Relaxed structures from a DFT study of a free-standing (010) film of 6 cation layers cut from brookite (Pbca) TiO2; indexed on a 9.2 × 5.4 × 5.1 Å cell, with 2 HF taken up on each face per 47 Å² cell

They can include metastable forms, forms that only their symmetry keeps from distorting, and reference structures, such as a clean host or a free molecule. Many lattices were held, and may come from another functional. Learned potentials proposed many of the starting structures, and made any amorphous part.

A film (4 F, 4 H, 48 O and 24 Ti atoms), relaxed in r2SCAN+rVV10:
80
Lattice="5.1229 0 0 0 9.1668 0 0 0 31.9" pbc="T T F"
F 2.392 1.955 7.021
F 0.177 6.54 7.022
H 3.764 4.484 7.438
H 3.934 9.067 7.438
O 4.379 4.432 8.175
O 3.319 9.016 8.175
Ti 1.977 1.273 8.634
Ti 0.595 5.857 8.634
O 0.245 1.86 8.654
O 2.328 6.444 8.651
Ti 4.605 3.151 9.643
Ti 3.091 7.734 9.641
O 2.826 2.416 9.75
O 4.87 6.998 9.751
O 0.96 4.39 9.873
O 1.613 8.972 9.871
O 3.515 4.502 11.039
O 4.182 9.085 11.039
O 0.214 2.469 11.304
Ti 1.902 3.495 11.345
O 2.359 7.052 11.303
Ti 0.672 8.079 11.345
Ti 4.381 1.179 12.377
Ti 3.316 5.763 12.378
O 2.744 2.138 12.467
O 4.953 6.721 12.467
O 0.954 0.114 12.673
O 1.621 4.698 12.674
O 3.507 0.115 13.775
O 4.191 4.698 13.775
O 0.184 2.13 13.999
O 2.391 6.714 13.998
Ti 1.853 1.238 14.075
Ti 0.721 5.821 14.074
Ti 4.434 3.436 15.107
Ti 3.264 8.019 15.106
O 2.753 2.503 15.187
O 4.944 7.086 15.187
O 0.949 4.524 15.398
O 1.625 9.107 15.397
O 3.51 4.524 16.501
O 4.187 9.106 16.502
O 0.192 2.503 16.711
O 2.383 7.087 16.711
Ti 1.873 3.436 16.792
Ti 0.703 8.019 16.792
Ti 4.415 1.238 17.823
Ti 3.283 5.821 17.824
O 2.745 2.13 17.9
O 4.953 6.714 17.9
O 0.946 0.115 18.124
O 1.63 4.698 18.124
O 3.516 0.115 19.226
O 4.183 4.698 19.225
O 0.184 2.138 19.431
O 2.392 6.721 19.432
Ti 1.821 1.179 19.521
Ti 0.755 5.763 19.521
O 2.777 2.469 20.595
Ti 4.465 3.495 20.552
O 4.922 7.053 20.595
Ti 3.235 8.079 20.554
O 0.954 4.503 20.859
O 1.622 9.086 20.86
O 3.523 4.39 22.026
O 4.176 8.973 22.027
O 0.267 2.415 22.146
O 2.311 7 22.15
Ti 2.046 3.151 22.256
Ti 0.532 7.735 22.257
O 2.809 1.86 23.247
O 4.891 6.444 23.246
Ti 4.542 1.275 23.264
Ti 3.159 5.857 23.265
O 1.818 4.432 23.723
O 0.756 9.016 23.725
H 1.208 4.478 24.464
H 1.382 9.08 24.453
F 4.965 1.964 24.872
F 2.746 6.535 24.879

A film (4 F, 4 H, 48 O and 24 Ti atoms), relaxed in r2SCAN+rVV10:
80
Lattice="5.1229 0 0 0 9.1668 0 0 0 31.9" pbc="T T F"
F 2.385 1.938 7
F 0.165 6.53 7.004
H 3.752 4.473 7.421
H 3.927 9.05 7.419
O 4.372 4.416 8.153
O 3.311 8.999 8.155
Ti 1.97 1.257 8.612
O 0.238 1.843 8.632
Ti 0.586 5.842 8.613
O 2.319 6.427 8.63
Ti 4.598 3.134 9.621
Ti 3.083 7.717 9.621
O 2.818 2.4 9.728
O 4.861 6.981 9.732
O 0.952 4.373 9.851
O 1.605 8.956 9.851
O 3.506 4.486 11.019
O 4.173 9.069 11.018
O 0.206 2.453 11.282
Ti 1.894 3.479 11.323
O 2.35 7.035 11.283
Ti 0.664 8.062 11.326
Ti 4.373 1.162 12.355
O 2.735 2.121 12.444
Ti 3.308 5.746 12.358
O 4.943 6.706 12.448
O 0.945 0.1 12.652
O 1.612 4.681 12.653
O 3.499 0.1 13.754
O 4.183 4.683 13.755
O 0.174 2.116 13.977
O 2.382 6.698 13.978
Ti 1.846 1.228 14.054
Ti 0.712 5.801 14.053
Ti 4.422 3.415 15.088
Ti 3.255 8.002 15.083
O 2.743 2.493 15.162
O 4.936 7.071 15.171
O 0.939 4.511 15.379
O 1.618 9.092 15.375
O 3.501 4.513 16.484
O 4.179 9.092 16.479
O 0.18 2.49 16.687
O 2.377 7.075 16.694
Ti 1.854 3.436 16.784
Ti 0.698 8.006 16.763
Ti 4.4 1.22 17.797
Ti 3.263 5.797 17.809
O 2.741 2.119 17.865
O 4.95 6.705 17.889
O 0.938 0.103 18.101
O 1.624 4.692 18.112
O 3.506 0.114 19.214
O 4.182 4.704 19.215
O 0.185 2.142 19.392
O 2.375 6.719 19.415
Ti 1.823 1.148 19.489
Ti 0.724 5.838 19.512
O 2.779 2.498 20.548
Ti 4.458 3.457 20.499
O 4.918 7.071 20.58
Ti 3.253 8.063 20.569
O 1.594 9.094 20.831
O 0.966 4.503 20.854
O 3.544 4.401 22.018
O 4.105 9.004 22.001
O 0.264 2.424 22.094
Ti 1.986 3.349 22.104
O 2.313 7.012 22.136
Ti 0.566 7.897 22.324
O 2.716 1.835 23.173
H 2.071 1.093 23.349
Ti 4.615 1.284 23.251
Ti 3.186 5.915 23.279
O 4.88 6.568 23.262
O 0.856 0.05 23.571
O 1.798 4.465 23.672
H 1.191 4.481 24.419
F 4.833 2.165 24.794
F 2.747 6.5 24.9

A film (4 F, 4 H, 48 O and 24 Ti atoms), relaxed in r2SCAN+rVV10:
80
Lattice="5.1229 0 0 0 9.1668 0 0 0 31.9" pbc="T T F"
F 2.377 1.897 6.977
F 0.289 6.739 7.087
H 3.935 9.038 7.458
O 3.332 9.032 8.208
O 4.272 4.619 8.307
H 3.056 5.661 8.527
Ti 1.942 1.315 8.6
O 0.248 1.97 8.618
Ti 0.512 5.853 8.628
O 2.411 6.403 8.703
Ti 4.561 3.299 9.555
O 2.814 2.414 9.741
O 4.861 6.99 9.787
Ti 3.141 7.916 9.774
O 1.021 4.406 9.879
O 1.582 8.968 9.86
O 3.532 4.496 11.048
O 4.16 9.071 11.024
O 0.209 2.474 11.299
Ti 1.874 3.465 11.308
O 2.347 7.065 11.331
Ti 0.67 8.026 11.381
Ti 4.404 1.239 12.364
Ti 3.305 5.715 12.391
O 2.752 2.12 12.462
O 4.941 6.712 12.488
O 0.945 0.107 12.663
O 1.621 4.682 12.666
O 3.504 0.095 13.767
O 4.19 4.672 13.778
O 0.177 2.108 13.989
O 2.385 6.687 14.014
Ti 1.867 1.205 14.07
Ti 0.725 5.786 14.08
Ti 4.426 3.402 15.117
Ti 3.272 8.003 15.091
O 2.749 2.481 15.181
O 4.947 7.058 15.196
O 0.947 4.496 15.402
O 1.626 9.082 15.393
O 3.507 4.499 16.506
O 4.187 9.08 16.498
O 0.186 2.475 16.704
O 2.385 7.065 16.719
Ti 1.862 3.42 16.808
Ti 0.709 7.987 16.783
Ti 4.408 1.202 17.819
Ti 3.267 5.789 17.83
O 2.748 2.104 17.886
O 4.957 6.692 17.911
O 0.945 0.089 18.121
O 1.63 4.678 18.133
O 3.513 0.099 19.234
O 4.189 4.69 19.236
O 0.193 2.129 19.412
O 2.381 6.704 19.438
Ti 1.829 1.132 19.509
Ti 0.73 5.823 19.535
Ti 4.464 3.442 20.518
O 2.787 2.482 20.569
O 4.924 7.057 20.602
Ti 3.26 8.049 20.592
O 0.973 4.488 20.876
O 1.601 9.079 20.852
O 3.551 4.387 22.038
O 4.113 8.99 22.021
O 0.271 2.408 22.113
Ti 1.993 3.334 22.125
O 2.319 6.999 22.159
Ti 0.573 7.883 22.345
O 2.723 1.821 23.196
Ti 4.622 1.271 23.272
Ti 3.192 5.899 23.3
O 4.885 6.554 23.282
H 2.078 1.079 23.372
O 0.861 0.036 23.594
O 1.803 4.449 23.692
H 1.204 4.453 24.445
F 4.844 2.157 24.812
F 2.756 6.48 24.923

A film (4 F, 4 H, 48 O and 24 Ti atoms), relaxed in r2SCAN+rVV10:
80
Lattice="5.1229 0 0 0 9.1668 0 0 0 31.9" pbc="T T F"
F 2.324 1.771 6.991
F 0.161 6.629 7.124
H 3.885 8.935 7.437
H 3.446 5.001 8.147
O 4.277 4.5 8.267
O 3.379 8.993 8.254
Ti 1.97 1.235 8.654
O 0.26 1.897 8.676
Ti 0.589 5.849 8.685
O 2.361 6.397 8.686
Ti 4.594 3.163 9.661
Ti 3.092 7.722 9.692
O 2.826 2.387 9.762
O 4.869 6.95 9.825
O 0.999 4.352 9.874
O 1.599 8.935 9.892
O 3.519 4.478 11.077
O 4.177 9.056 11.075
O 0.204 2.46 11.338
O 2.351 7.029 11.345
Ti 1.898 3.461 11.366
Ti 0.667 8.046 11.395
Ti 4.381 1.166 12.403
Ti 3.309 5.728 12.417
O 2.741 2.111 12.493
O 4.945 6.701 12.516
O 0.953 0.095 12.705
O 1.615 4.673 12.696
O 3.505 0.092 13.808
O 4.187 4.669 13.81
O 0.18 2.104 14.031
O 2.387 6.685 14.036
Ti 1.853 1.21 14.11
Ti 0.72 5.793 14.109
Ti 4.433 3.406 15.142
Ti 3.266 7.996 15.137
O 2.752 2.477 15.219
O 4.943 7.057 15.224
O 0.948 4.494 15.431
O 1.623 9.08 15.429
O 3.509 4.496 16.536
O 4.185 9.079 16.535
O 0.191 2.475 16.745
O 2.382 7.061 16.746
Ti 1.872 3.409 16.827
Ti 0.702 7.989 16.826
Ti 4.413 1.209 17.857
O 2.744 2.103 17.933
Ti 3.282 5.795 17.858
O 4.952 6.687 17.935
O 0.945 0.087 18.157
O 1.628 4.671 18.158
O 3.515 0.087 19.259
O 4.182 4.671 19.259
O 0.182 2.111 19.465
O 2.391 6.694 19.467
Ti 1.819 1.151 19.555
Ti 0.754 5.736 19.556
O 2.776 2.442 20.628
Ti 4.463 3.468 20.586
O 4.92 7.025 20.63
Ti 3.233 8.052 20.588
O 0.953 4.475 20.893
O 1.619 9.059 20.893
O 3.521 4.362 22.06
O 4.174 8.946 22.061
O 0.266 2.388 22.178
O 2.308 6.973 22.183
Ti 2.045 3.123 22.29
Ti 0.528 7.708 22.291
Ti 4.541 1.25 23.298
O 2.807 1.832 23.281
Ti 3.156 5.831 23.298
O 4.888 6.417 23.28
O 1.816 4.405 23.756
O 0.753 8.989 23.76
H 1.202 4.454 24.494
H 1.383 9.057 24.483
F 4.967 1.943 24.903
F 2.74 6.513 24.909
